First-principles data

cubic WO3 (-4.5% uniaxial strain along [001]) was studied in PBE (remark: doubtful), where its electron band mass equals 0.24 m_0. Measurements on unstrained WO3 (P21/c) find an electron mass of 0.9 m_e (298 K, approximate value).
Within GFN1-xTB (tight binding), 8H-SiC is found to have an electron band mass of 0.54 m_0. Experiment gives SiC (α, P63mc) an electron mass of 0.62 m_e (weighted average over directions).
Within PBEsol, Te2Ta2S9 (Fdd2) is found to have an electron band mass of 1.16 m_0.
Within LDA, Sn2Pb3SeTe4 (Cm) (remark: doubtful: the gap is so narrow that the bands may be inverted) is found to have an electron band mass of 0.21 m_0.
CdPb3O4 (P4mm) was studied in PBE+D3, where its electron band mass equals 0.48 m_0.
the hafnium tin oxide HfSn3O8 (Cmmm) (at 4.5 GPa) was studied in SCAN, where its electron band mass equals 0.23 m_0.
Within PBE+D3(BJ), Al3PAs2 (P3m1) is found to have an electron band mass of 0.33 m_0.
K2Li8TaNbO10 (P1) (+0.8% biaxial strain in the (010) plane) was studied in LDA (remark: doubtful), where its electron band mass equals 4.78 m_0.
CaCdAsBr (Pmm2) was studied in revPBE+D3(BJ), where its electron band mass equals 0.26 m_0.
Within PBEsol, InScBN3 (Cm) is found to have an electron band mass of 0.36 m_0.
Within PBE, the lanthanum yttrium chromium oxide LaYCr2O6 (R3) (at 5 GPa) (remark: doubtful) is found to have an electron band mass of 0.94 m_0.
Within LDA, the barium lead zirconium oxide BaPbZr2O6 (P4/mmm) (remark: doubtful) is found to have an electron band mass of 0.91 m_0.
Within r2SCAN+D3(BJ), the strontium titanium oxide SrTiO3 (P63/mmc) is found to have an electron band mass of 0.68 m_0. Experimentally, SrTiO3 (phase not stated) has an electron mass of 4.9 m_e (5.3e+20 carriers per cm³, 4.2 K, density-of-states, all ellipsoids, n-type hydrogen-reduced, magnetic susceptibility).
Within r2SCAN, a sheet of GeSb2STe3 (+3% uniaxial strain in its plane, at right angles to a shortest lattice vector, other dimensions held) (remark: doubtful) is found to have an electron band mass of 0.22 m_0.
the cesium bismuth selenide Cs3Bi7Se12 (Cm) was studied in PBEsol, where its electron band mass equals 0.20 m_0.
the aluminum gallium oxide AlGa3O6 (Cm) was studied in PBEsol, where its electron band mass equals 0.27 m_0.
WMoSe4 (P-6m2) (+2.4% biaxial strain in the (0001) plane, other dimensions held) was studied in PBE+D3(BJ), where its electron band mass equals 0.73 m_0.
the yttrium indium aluminum nitride Y2In2AlN5 (Imm2) was studied in PBE, where its electron band mass equals 0.19 m_0.
Within rSCAN, B1 KF (at 2.5 GPa) is found to have an electron band mass of 0.53 m_0.
Within r2SCAN, half-Heusler TiPtSn is found to have an electron band mass of 0.61 m_0.
Within r2SCAN, a sheet of Bi2Se3 is found to have an electron band mass of 0.16 m_0.
Ge4SSe2Te (Pm) (+4.5% uniaxial strain along [001]) was studied in PBEsol, where its electron band mass equals 0.27 m_0.
Within r2SCAN, the lithium tantalum niobium oxide Li2TaNbO6 (R3) (+1.6% biaxial strain in the (0001) plane) (remark: doubtful) is found to have an electron band mass of 1.33 m_0.
Within PBEsol, RbKHg2F6 (P4/mmm) is found to have an electron band mass of 0.35 m_0.
Within LDA, Na2S (P63/mmc) (at 8 GPa) is found to have an electron band mass of 0.25 m_0.
Within PBE+D3(BJ), the tungsten molybdenum sulfide W3MoS8 (Imm2) (+1.5% shear strain between [100] and [010]) (remark: doubtful) is found to have an electron band mass of 0.55 m_0.
alpha-quartz SiO2 (P3221) (at 3 GPa) was studied in r2SCAN, where its electron band mass equals 0.48 m_0. As measured, SiO2 (amorphous) has an electron mass of 0.5 m_e (film, tunnelling effective mass, thermally grown thin oxide, Fowler-Nordheim tunnelling).
ScTaO4 (Pc) (at 12 GPa) was studied in vdW-DF-C09, where its electron band mass equals 2.37 m_0.
Within LAK, CsBa2PCl2 (P-6m2) is found to have an electron band mass of 0.46 m_0.
A sheet of MoO3 (+1.5% biaxial strain in its plane) was studied in PBEsol (remark: doubtful: the result may have an error that comes from the set-up or the analysis), where its electron band mass equals 0.77 m_0.
InAl3S6 (Cm) was studied in PBEsol, where its electron band mass equals 0.55 m_0.
Within PBE, a sheet of MgSn2O3 (+1% uniaxial strain along a shortest lattice vector) is found to have an electron band mass of 0.89 m_0.